DFT-r2SCAN run on Ac3Pt8In (R3m) finished: net moment = 0.00 μB/atom
DFT-r2SCAN run on MnGa4Al (I4/mcm, tetragonal) finished: net moment = 0.00 μB/atom
r2SCAN+rVV10 run on ZnBe2Te3 (Cc, monoclinic) finished: net moment = 0.00 μB/atom
r2SCAN+rVV10 run on NbIn15As16 (I-43m, cubic) (remark: the magnetic order is undecided) finished: net moment = 0.06 μB/atom
DFT-r2SCAN run on MgPd3O4 (Pm-3n, cubic) finished: net moment = 0.00 μB/atom
DFT-r2SCAN run on Au3SnP7 (P21/m) finished: net moment = 0.00 μB/atom
DFT-HSE06 run on ErBi3O6 (R-3) (remark: 4f moments left out) finished: net moment = 0.00 μB/atom
r2SCAN+rVV10 run on CN (R-3m, rhombohedral) finished: net moment = 0.00 μB/atom